DFT results

Within RPBE, the fcc Rh(111) / 4 atomic planes of rock-salt ZrN(001) / fcc Rh(111) junction (listed from the bottom up, matched at 5:3:5 surface cells, strained by up to 1.6%, each crystal's close-packed rows turned from the last one's by 14° then 14°, the two leads aligned) (remark: the same calculation in r2SCAN missed its lab check; an idealized interface) is found to have a work of adhesion (between the ZrN and the upper Rh) of 1.93 J/m².
Within RPBE, the fcc Cu(111) / Al2Mo-terminated R-3c Al5Mo(0001) junction (sequence from the lowest layer up, 4:1 near-coincidence of surface cells, strains within 1.6%, 28° rotation between one crystal's close-packed rows and the next's) (remark: the same calculation in r2SCAN missed its lab check; an idealized interface) is found to have a work of adhesion (between the lower Cu and the upper Al5Mo) of 2.32 J/m².
the fcc Cu(001) / 4 atomic planes of rock-salt TiN(001) / fcc Cu(001) junction (bottom-up layer order, 13:10:13 surface meshes in the common cell, largest strain 2.4%, in-plane misorientation of close-packed rows 15° between layers 1 and 2 and 15° between layers 2 and 3) was studied in RPBE (remark: the same calculation in r2SCAN missed its lab check; an idealized interface), where its work of adhesion (between the TiN and the upper Cu) equals 0.69 J/m².
Within DFT-PBEsol, the Si-terminated fluorite CoSi2(111) / CsCl-type RhAl(110) junction (listed from the bottom up, strained by up to 2%, each crystal's close-packed rows turned from the last one's by 9°) (remark: the same calculation in r2SCAN missed its lab check; an idealized interface) is found to have a work of adhesion (between the lower CoSi2 and the upper RhAl) of 2.76 J/m².
the coincidence interface of Ir(111) with Ti-terminated TiN(111) (matched at 16:13 surface cells, rotated by 13.9°, TiN strained by 0.8% and 0.8%) was studied in r²SCAN+rVV10 (remark: the same calculation in r2SCAN missed its lab check; an idealized interface), where its work of adhesion equals 6.51 J/m².
Within DFT-r2SCAN, a film of nitrogen-terminated, (111)-oriented rock-salt TaN, 7 atomic planes thick, between two (110) faces of C11b-phase MoSi₂ (bottom-up layer order, 3:7:3 surface meshes in the common cell, largest strain 3.3%, in-plane misorientation of close-packed rows 19° between layers 1 and 2 and 19° between layers 2 and 3) (remark: this method missed its lab check; an idealized interface) is found to have a work of adhesion (between the TaN and the upper MoSi2) of 1.10 J/m².
the Al-terminated θ-CuAl2(110) / 7 atomic planes of Ta-terminated rock-salt TaN(111) / Al-terminated θ-CuAl2(110) junction (bottom-up layer order, 3:7:3 surface meshes in the common cell, largest strain 2.1%, in-plane misorientation of close-packed rows 17° between layers 1 and 2 and 17° between layers 2 and 3) was studied in RPBE (remark: the same calculation in r2SCAN missed its lab check; an idealized interface; a lower structure may exist), where its work of adhesion (between the TaN and the upper CuAl2) equals 2.26 J/m².
the hcp Ru(0001) / 2 atomic planes of bcc Ta(110) / hcp Ru(0001) junction (listed from the bottom up, matched at 11:9:11 surface cells, strained by up to 0.1%, each crystal's close-packed rows turned from the last one's by 5° then 5°) was studied in RPBE (remark: the same calculation in r2SCAN missed its lab check; an idealized interface), where its work of adhesion (between the Ta and the upper Ru) equals 4.68 J/m².
Within RPBE, the Al-terminated θ-CuAl2(110) / 7 atomic planes of Ti-terminated rock-salt TiN(111) / Al-terminated θ-CuAl2(110) junction (bottom-up layer order, 7:19:7 surface meshes in the common cell, largest strain 1.8%, in-plane misorientation of close-packed rows 10° between layers 1 and 2 and 10° between layers 2 and 3) (remark: the same calculation in r2SCAN missed its lab check; an idealized interface) is found to have a work of adhesion (between the TiN and the upper CuAl2) of 2.61 J/m².
Within RPBE, the bcc W(110) / L10 TiAl(101) junction (listed bottom to top, 12:6 surface-cell match, strain ≤ 2.4%, close-packed rows parallel) (remark: the same calculation in r2SCAN missed its lab check; an idealized interface) is found to have a work of adhesion (between the lower W and the upper TiAl) of 4.08 J/m².
Within DFT-r2SCAN, the hcp Ru(0001) / 7 atomic planes of N-terminated rock-salt TiN(111) / fcc Rh(111) junction (bottom-up layer order, 9:7:9 surface meshes in the common cell, largest strain 1.4%, in-plane misorientation of close-packed rows 19° between layers 1 and 2 and 19° between layers 2 and 3) (remark: this method missed its lab check; an idealized interface; it has moments that may be an artifact) is found to have a work of adhesion (between the lower Ru and the TiN) of 2.55 J/m² and a work of adhesion (between the TiN and the upper Rh) of 2.03 J/m².
Within DFT-r2SCAN, the interface of fcc Cu(111) with overlying CsCl-type RuSi(110) (sequence from the lowest layer up, 20:9 near-coincidence of surface cells, strains within 1.1%, 14° rotation between one crystal's close-packed rows and the next's) (remark: this method missed its lab check; an idealized interface) is found to have a work of adhesion (between the lower Cu and the upper RuSi) of 2.56 J/m².
Within RPBE, bcc-W(110)/rs-TaN(111)/bcc-W(110) with an Ta-terminated, 3-atomic-layer TaN film (bottom-up layer order, 6:5:6 surface meshes in the common cell, largest strain 1.3%, in-plane misorientation of close-packed rows 19° between layers 1 and 2 and 19° between layers 2 and 3) (remark: the same calculation in r2SCAN missed its lab check; an idealized interface) is found to have a work of adhesion (between the TaN and the upper W) of 4.85 J/m².
Within vdW-DF-cx, the CsCl-type NiAl(110) / one sheet of h-BN / CsCl-type NiAl(110) junction (bottom→top, matched at 9:20:9 surface cells, ≤ 1.6% strain, relative twists 14° then 14° between adjacent close-packed rows, zigzag edge direction of the sheet) (remark: the same calculation in r2SCAN missed its lab check; an idealized interface; a lower structure may exist) is found to have a work of adhesion (between the h-BN and the upper NiAl) of 0.39 J/m².
Within DFT-r2SCAN, the hcp Ru(0001) / 4 atomic planes of CsCl-type NiAl(110) / hcp Ru(0001) junction (bottom-up layer order, 13:7:13 surface-cell ratio, up to 1.5% applied strain, close-packed rows parallel) (remark: this method missed its lab check; an idealized interface) is found to have a work of adhesion (between the NiAl and the upper Ru) of 4.13 J/m².
the coincidence interface of Mo(110) with Ti(0001) (15:14 surface cells in registry, relative rotation 0.4°, titanium strained by 1.4% and -0.6%) was studied in DFT-PBEsol (remark: the same calculation in r2SCAN missed its lab check; an idealized interface; the partner has distorted; its electronic or magnetic state is unsure), where its work of adhesion equals 5.12 J/m².
the fcc Ir(111) / Mo-terminated A15 Mo3Al(001) junction (listed from the bottom up, matched at 15:4 surface cells, strained by up to 1.5%, each crystal's close-packed rows turned from the last one's by 14°) was studied in DFT-r2SCAN (remark: this method missed its lab check; an idealized interface; it has moments that may be an artifact), where its work of adhesion (between the lower Ir and the upper Mo3Al) equals 5.25 J/m².
the hcp Ru(0001) / L12 Al3Sc(111) junction (sequence from the lowest layer up, 13:3 near-coincidence of surface cells, strains within 1.3%, 16° rotation between one crystal's close-packed rows and the next's) was studied in DFT-PBEsol (remark: the same calculation in r2SCAN missed its lab check; an idealized interface), where its work of adhesion (between the lower Ru and the upper Al3Sc) equals 4.07 J/m².
the coincidence interface of Cu(111) with Ta-terminated WC-type TaN(0001) (surface cell ratio 4:3, misorientation 30°, ε1 = -0.6% and ε2 = -0.6% in TaN) was studied in r²SCAN+rVV10 (remark: the same calculation in r2SCAN missed its lab check; an idealized interface), where its work of adhesion equals 4.48 J/m².
Within RPBE, the MnP-type NiSi(010)–rock-salt TiN(111)–MnP-type NiSi(010) trilayer with 7 atomic planes of N-terminated TiN (bottom-up layer order, 4:15:4 surface meshes in the common cell, largest strain 3.7%, in-plane misorientation of close-packed rows 5° between layers 1 and 2 and 5° between layers 2 and 3) (remark: the same calculation in r2SCAN missed its lab check; an idealized interface) is found to have a work of adhesion (between the TiN and the upper NiSi) of 1.77 J/m².
Within DFT-PBEsol, the fcc Ir(111)–B20 CoSi(001) contact (sequence from the lowest layer up, 15:5 near-coincidence of surface cells, strains within 1%, 3° rotation between one crystal's close-packed rows and the next's) (remark: the same calculation in r2SCAN missed its lab check; an idealized interface) is found to have a work of adhesion (between the lower Ir and the upper CoSi) of 3.87 J/m².
Within DFT-PBEsol, the stack with 4 ML of (110) BCC Ta between bottom and top (110) BCC Mo (ordered bottom → top, strained ≤3.1%, close-packed directions in parallel) (remark: the same calculation in r2SCAN missed its lab check; an idealized interface) is found to have a work of adhesion (between the Ta and the upper Mo) of 6.12 J/m².
the CsCl-type NiAl(110) / Si-terminated fluorite NiSi2(111) junction (sequence from the lowest layer up, 12:11 near-coincidence of surface cells, strains within 1.8%, 6° rotation between one crystal's close-packed rows and the next's) was studied in DFT-PBEsol (remark: the same calculation in r2SCAN missed its lab check; an idealized interface), where its work of adhesion (between the lower NiAl and the upper NiSi2) equals 2.23 J/m².
Within DFT-PBEsol, the hcp/bcc Re(0001)/Mo(110) heterointerface (sequence from the lowest layer up, 15:14 near-coincidence of surface cells, strains within 0.7%, 11° rotation between one crystal's close-packed rows and the next's) (remark: the same calculation in r2SCAN missed its lab check; an idealized interface) is found to have a work of adhesion (between the lower Re and the upper Mo) of 5.13 J/m².
Within DFT-PBEsol, the bcc Mo(110) / 4 atomic planes of Mo2N (fcc metal with ordered N in half of its octahedral holes)(001) / bcc Mo(110) junction (bottom-up layer order, 8:3:8 surface meshes in the common cell, largest strain 3.2%, in-plane misorientation of close-packed rows 8° between layers 1 and 2 and 8° between layers 2 and 3) (remark: the same calculation in r2SCAN missed its lab check; an idealized interface; a layer is distorted or partly rebuilt; a lower structure may exist) is found to have a work of adhesion (between the Mo2N and the upper Mo) of 4.37 J/m².
Within DFT-PBEsol, the L12 Al3Sc(111) / CsCl-type IrAl(110) junction (sequence from the lowest layer up, 5:12 near-coincidence of surface cells, strains within 1.8%, 19° rotation between one crystal's close-packed rows and the next's) (remark: the same calculation in r2SCAN missed its lab check; an idealized interface; a layer is distorted or partly rebuilt) is found to have a work of adhesion (between the lower Al3Sc and the upper IrAl) of 2.78 J/m².
Within DFT-PBEsol, the fcc Rh(111) / 1 atomic plane of rock-salt TiN(001) / fcc Rh(111) junction (listed from the bottom up, matched at 16:11:16 surface cells, strained by up to 1.6%, each crystal's close-packed rows turned from the last one's by 4° then 4°, the two leads twinned) (remark: the same calculation in r2SCAN missed its lab check; an idealized interface) is found to have a work of adhesion (between the TiN and the upper Rh) of 2.50 J/m².
Within DFT-PBEsol, the Mo(110)/NbSi₂(0001) (bcc/C40) heterostructure (sequence from the lowest layer up, 11:4 near-coincidence of surface cells, strains within 2.4%, 11° rotation between one crystal's close-packed rows and the next's) (remark: the same calculation in r2SCAN missed its lab check; an idealized interface) is found to have a work of adhesion (between the lower Mo and the upper NbSi2) of 4.49 J/m².
the interface of fcc Al(111) with overlying MnP-type NiSi(010) (sequence from the lowest layer up, 4:1 near-coincidence of surface cells, strains within 2.2%, 14° rotation between one crystal's close-packed rows and the next's) was studied in DFT-r2SCAN (remark: this method missed its lab check; an idealized interface), where its work of adhesion (between the lower Al and the upper NiSi) equals 2.56 J/m².
the bcc Mo(110) / 4 atomic planes of fcc Rh(111) / bcc Mo(110) junction (bottom-up layer order, 5:6:5 surface meshes in the common cell, largest strain 2.8%, in-plane misorientation of close-packed rows 19° between layers 1 and 2 and 19° between layers 2 and 3) was studied in DFT-PBEsol (remark: the same calculation in r2SCAN missed its lab check; an idealized interface), where its work of adhesion (between the Rh and the upper Mo) equals 5.11 J/m².
Within DFT-r2SCAN, the fcc Rh(111) / 4 atomic planes of CsCl-type RuAl(110) / fcc Rh(111) junction (aligned leads, parallel close-packed directions, layers given bottom to top with 10, 5 and 10 surface cells, strained no more than 3.2%) (remark: this method missed its lab check; an idealized interface; it has moments that may be an artifact) is found to have a work of adhesion (between the RuAl and the upper Rh) of 4.44 J/m².
an hcp Ru(0001) electrode, then 3 atomic planes of rock-salt TiN in (111) orientation terminated by N, then another hcp Ru(0001) electrode (bottom-up layer order, 9:7:9 surface meshes in the common cell, largest strain 1.6%, in-plane misorientation of close-packed rows 19° between layers 1 and 2 and 19° between layers 2 and 3) was studied in DFT-r2SCAN (remark: this method missed its lab check; an idealized interface), where its work of adhesion (between the TiN and the upper Ru) equals 2.60 J/m².